transition-state theory on rev-vdW-DF2//r²SCAN+rVV10 gives the reaction O-H* + SiH3(NSi2H6) → O-SiH2(NSi2H6)* + H2 (first ligand exchange) on OH-covered a-SiO2 with 4.1 OH nm⁻² (1.45 nm² cell) (remark: r2SCAN+rVV10 missed its lab check on barriers; one patch of a glass that a learned potential made) a log10 of the rate constant of crossing the barrier in s⁻¹ (from the adsorbed state, 300 °C) of 0.1 and a log10 of the rate constant of crossing the barrier in s⁻¹ (from the adsorbed state, 400 °C) of 1.8.
r2SCAN gives an O atom (bonded to 1 In and 2 Zn; 3.76 Å from the defect) at an O vacancy (charge +2; the missing O was bonded to 2 In, 1 Ga and 1 Zn; nearest metals Zn at 2.0 Å, In at 2.4 Å, Ga at 2.6 Å, In at 2.8 Å and Zn at 3.2 Å) in amorphous InGaZnO4 (cooled at 3 K/ps) (remark: such values missed their lab check; a learned potential made the glass) a quadrupole coupling C_Q of ¹⁷O of 4.20 MHz and a field-gradient asymmetry η of 0.33.